crystal & symmetry & functional & result \\
\hline
orthorhombic Ni$_{14}$PtGe & Amm2, no. 38 & r2SCAN meta-GGA & states at Fermi level with spin-orbit coupling 1.05 per eV per atom \\
monoclinic Pd$_{5}$AgAl$_{6}$ & P2/m, no. 10 & r2SCAN meta-GGA & daylight through a 10 nm film 67 %; width of hyperbolic range 0.00 eV; mean interband ε2 from 800 to 2500 nm 4.6 \\